Within DFT-r2SCAN, rhombohedral Hf4ZrN5 (space group R3m, no. 160) is found to have a net magnetic moment of 0.00 μB/atom.
Within r2SCAN+rVV10, orthorhombic CdBe2Se3 (space group Fdd2, no. 43) is found to have a net magnetic moment of 0.00 μB/atom.
LaCoSi3 (space group I4mm) was studied in DFT-r2SCAN, where its net magnetic moment equals 0.00 μB/atom.
Ag3Sb (space group Fm-3m) was studied in DFT-r2SCAN, where its net magnetic moment equals 0.00 μB/atom.
Within DFT-HSE06, four-layer Aurivillius SBTi (space group Cmc2_1, no. 36) is found to have a net magnetic moment of 0.00 μB/atom.
tetragonal YHf2Ru3 (space group P4/mmm, no. 123) was studied in DFT-PBEsol, where its net magnetic moment equals 0.00 μB/atom.
YRh4Ge2 (space group Pnma) was studied in DFT-r2SCAN, where its net magnetic moment equals 0.00 μB/atom.
Within r2SCAN+rVV10, tetragonal LaSbTe (space group P4/nmm, no. 129) is found to have a net magnetic moment of 0.00 μB/atom.
Within r2SCAN+rVV10, tetragonal CaIrSn (space group P4/nmm, no. 129) is found to have a net magnetic moment of 0.00 μB/atom.
orthorhombic NaCu2O2 (space group Pnma, no. 62) was studied in DFT-r2SCAN, where its net magnetic moment equals 0.00 μB/atom.
SrCaF4 (space group Cmc21) was studied in r2SCAN+rVV10, where its net magnetic moment equals 0.00 μB/atom.
Within r2SCANh, monoclinic Ta2O2(Se2O5)(SeO3)2 (space group Pc, no. 7) is found to have a net magnetic moment of 0.00 μB/atom.